1. regular Si-Si bond near the SiO2/Si0.5Ge0.5(001) interface with Si0.5Ge0.5 strained to Si, 1.5 Å into the Si0.5Ge0.5 from interface 1, at a site bonded to 1 Ge + 1 O + 2 Si: r2SCAN (remark: one site in one model; one charge is only metastable; the same calculation in HSE06 missed its lab check) +2/0 trap level above the Si0.5Ge0.5 valence band edge -1.27 eV, 0/-1 trap level above the Si0.5Ge0.5 valence band edge 0.53 eV